orthorhombic IrIn2O6(001) [Pnnm, No. 58], film thickness 17.4 Å; optB88-vdW; vacuum work function 5.19 eV